DFT results

When CdBe5Te6 (space group P31m) is calculated with PET-OMAD-S (machine-learned potential), the elastic stiffness coefficient c44 is 25.57 GPa, the ν_H is 0.266, the longitudinal sound speed in the polycrystalline material is 4.200 km/s, the aggregate shear-wave velocity V_S is 2.371 km/s and the elastic Debye temperature θ_D is 272.9 K. When Li2KSb (space group R3m) is calculated with PET-OMat-S (machine-learned potential), the elastic stiffness coefficient c44 is 2.51 GPa and the ν_H is 0.255.